Simulation summary

| formula | space group | case | theory | remark | result |
|---|---|---|---|---|---|
| ScRu3Ge | P-6 | - | DFT-r2SCAN | - | mean atomic volume 15.4 A^3/atom |
| Pd3B2 | Pmn21 | - | DFT-r2SCAN | - | ρ_calc 9.36 g/cm^3; energy above the convex hull of competing phases 47 meV atom⁻¹; cohesive energy 5.14 eV atom⁻¹; total DOS at the Fermi energy 0.26 per eV per atom |
| Fe2NF3 | P21/c | - | r2SCAN+U | - | magnetic moment 0.00 μ_B/atom |
| TiCrB4 (titanium chromium boride) | Pbam | - | DFT-r2SCAN | - | largest site-resolved magnetic moment 1.21 μB; μ_0M 0.00 T; magnitude of the spin polarization at the Fermi level 0.00 %; energy of the lowest non-ferromagnetic order relative to the ferromagnetic state -25 meV per magnetic atom |
| Ca2In intermetallic | R-3m | non-spin-polarized | DFT-r2SCAN | - | formation energy -0.41 eV atom⁻¹ |
| ZnRu16V6Sc2Ge3Sb4 | R-3m | double counting: fixed, bands: r2scan, kelvin: 600 | r2SCAN+DMFT at 600 K with a fixed double counting | - | smaller of the magnetic-ion shares of the valence and conduction band edge states in DMFT, taken as 0 when no gap exists or a wide band sets it 0.00 % |
| CrMn7BeAl3B8 | Pmm2 | - | DFT-r2SCAN | - | largest site-resolved magnetic moment 2.46 μB; μ_0M 0.00 T; magnitude of the spin polarization at the Fermi level 0.00 % |
| Bi4O5S | P21 | - | r2SCAN+rVV10 | - | ρ_calc 8.83 g/cm^3; energy above the convex hull of competing phases 82 meV atom⁻¹; cohesive energy 3.90 eV atom⁻¹ |
| Ta2Co9Si | P-3m1 | - | DFT-r2SCAN | the magnetic order is undecided | magnetic moment 0.60 μ_B/atom |
| YIn3O3 (yttrium indium oxide) | P21/m | - | DFT-r2SCAN | - | mean atomic volume 19.5 A^3/atom |
| LiV4O6 (lithium vanadium oxide) | Ia-3 | - | DFT-r2SCAN | - | ρ_calc 4.66 g/cm^3; cohesive energy 5.76 eV atom⁻¹ |
| IrBe3 intermetallic | Pmmn | - | DFT-PBEsol | - | mean atomic volume 9.4 A^3/atom |